DFT results

- InGaZnO4 (amorphous), In atom (bonded to 5 O; 3.42 Å from the defect) at an O vacancy holding two H (charge +2; as one H on metal and a hydroxyl; the missing O was bonded to 2 In and 1 Ga; nearest metals Ga at 1.8 Å, In at 2.1 Å, In at 3.0 Å, Ga at 3.7 Å and Ga at 3.7 Å): r²SCAN (remark: not checked against measurements; a learned potential made the glass; without the cell's charged background, about 0.2 eV higher per unit of positive charge; with the core hole its sign may differ) In 1s BE shift (initial state only) vs. mean In BE of the defect-free film -0.07 eV, In 1s binding energy shift without final-state effects, relative to the same atom in the absence of the defect 0.20 eV